{"compound": "FePt2Ni2", "space_group": "R3m", "system": "(11-20) surface, 9.3 Å film", "method": "DFT-r2SCAN", "calculated VBM–CBM gap [eV]": 0.0}
{"compound": "Ag2GaBS4", "space_group": "I-4", "method": "r2SCAN+rVV10", "calculated VBM–CBM gap [eV]": 2.1}
{"compound": "La2AgAs2S", "space_group": "No. 12", "method": "DFT-HSE06", "calculated VBM–CBM gap [eV]": 0.9}
{"compound": "YAgAl4Ge2", "space_group": "No. 166", "method": "HISS", "calculated VBM–CBM gap [eV]": 0.0}
{"compound": "(100) VIr5 surface", "space_group": "No. 65", "system": "3.8 Å slab", "method": "HSE12+SOC", "calculated VBM–CBM gap [eV]": 0.0}
{"compound": "(100) W2Pt4Ni3 surface", "space_group": "No. 12", "system": "8.1 Å slab", "method": "PBEsol+DMFT", "calculated VBM–CBM gap [eV]": 0.0}
{"compound": "sodium hexachlorozirconate (Na2ZrCl6)", "space_group": "No. 148", "method": "evGW0@r2SCAN", "calculated VBM–CBM gap [eV]": 6.8}
{"compound": "(110) PdNiSb surface", "space_group": "No. 216", "system": "6.2 Å slab", "method": "DFT-HSE06", "calculated VBM–CBM gap [eV]": 0.0}
{"compound": "IrPdPtAgO6", "space_group": "No. 146", "method": "HISS+SOC", "remark": "doubtful", "calculated VBM–CBM gap [eV]": 0.7}
{"compound": "AuCu2Zn", "system": "(110)-oriented slab, ~9 Å slab cut parallel to {101} of the tetragonal parent structure, with Hg occupying the outermost Au sites", "method": "HSEsol", "calculated VBM–CBM gap [eV]": 0.0}
{"compound": "Sc4Ir2CuAgAl8", "space_group": "No. 8", "method": "DFT-r2SCAN", "calculated VBM–CBM gap [eV]": 0.0}
{"compound": "Ca2Fe3RuSi2P2", "space_group": "No. 5", "method": "mBEEF", "calculated VBM–CBM gap [eV]": 0.0}